First-principles data

Task: estimate the r2SCAN+rVV10 result for NbS5 (space group Cmcm).
Answer: volume 21 Å³ per atom

Q: What does r2SCAN give for monoclinic Ti8C4N3 (space group C2/m)?
A: The volume is 10 Å³ per atom.

Task: estimate the r2SCAN result for orthorhombic Ba3Cu4Sb4 (space group Immm).
Answer: volume 26 Å³ per atom

Q: What does r2SCAN+rVV10 give for GeCl2F2 (space group C2/c)?
A: The volume is 22 Å³ per atom.